Computed values

With r²SCAN+rVV10 shifted to the HSE06 gap, we obtain for Ba2SiSe2S2 in P21/m an energy at which direct absorption first reaches 1 per micrometre of 4.03 eV, a theoretical onset–gap separation (E_onset − E_gap) of 0.32 eV, an energy at which direct absorption first reaches 10 per micrometre of 4.33 eV, a linear absorption coefficient (direct transitions, 589 nm) of 0.00 per μm and a theoretical maximum power conversion efficiency of a 0.5 μm thick solar cell from direct absorption of 0.1 %.